Simulation summary

K2O2 (C2/m)
functional: r2SCAN+rVV10
mass per unit volume: 2.48 g cm⁻³
signed distance to the hull of all other phases (positive above): -71 meV atom⁻¹
cohesive energy: 3.11 eV per atom
experiment: K2O2 (Cmce): density = 2.4 g/cm³

YAlGe (Cmcm)
functional: isotropic Eliashberg theory in r2SCAN
isotropic Eliashberg T<sub>c</sub>: 0.0 K

magnesium hydroxyfluoride (Pmn2<sub>1</sub>, orthorhombic)
functional: HSE06 hybrid DFT
formation energy per atom: -2.5 eV per atom

Ca2ThS3 (P-3m1)
functional: r2SCAN meta-GGA
mass per unit volume: 4.91 g cm⁻³
cohesive energy: 5.41 eV per atom
DOS at E<sub>F</sub>: 0.362 per eV per atom

Ba2PtHfO6 (Fm-3m)
functional: HSE06 hybrid DFT
formation energy per atom: -2.5 eV per atom

lithium calcium gold phosphide (LiCa<sub>2</sub>AuP<sub>2</sub>) (Pnma, orthorhombic)
functional: HSE06 hybrid DFT
calculated VBM–CBM gap: 1.1 eV

rubidium tungsten oxide (Rb<sub>4</sub>WO<sub>5</sub>) (Cm, monoclinic)
functional: r2SCAN meta-GGA
mean atomic volume: 22 A^3/atom

BSBr (Cc, monoclinic)
functional: the Bethe-Salpeter equation (on r2SCAN's bands)
S<sub>1</sub> exciton binding energy (BSE): 0.967 eV
energy offset ΔE of the lowest optically bright exciton from the lowest singlet state: 0.000 meV
total oscillator strength density of the lowest-lying bright exciton: 3.06 per nm³
lowest bright exciton oscillator strength for optimally polarised light: 9.2 per nm³
ΔE<sub>ST</sub>: 241.9 meV

sodium zirconium selenide (Na<sub>2</sub>Zr<sub>5</sub>Se<sub>8</sub>) (C2/m, monoclinic)
functional: r2SCAN meta-GGA
mass per unit volume: 5.63 g cm⁻³
signed distance to the hull of all other phases (positive above): 92 meV atom⁻¹
cohesive energy: 4.87 eV per atom
DOS at E<sub>F</sub>: 0.52 per eV per atom

NaLaNb4O12 (P2)
functional: r2SCAN meta-GGA
formation energy per atom: -3.0 eV per atom

MoSeS (P-3m1)
functional: HSE06 hybrid DFT
calculated minimum direct band gap: 1.99 eV

calcium copper antimonide (CaCuSb<sub>2</sub>) (P4/nmm, tetragonal)
functional: r2SCAN+rVV10
width of the transparency window above the lowest plasmon: 0.00 eV
hyperbolic window width ΔE: 0.00 eV
chroma in the L*a*b* color space: 30
CIE L*: 74
a* (+ red, − green): 7
b* component in CIE L*a*b* color space: 29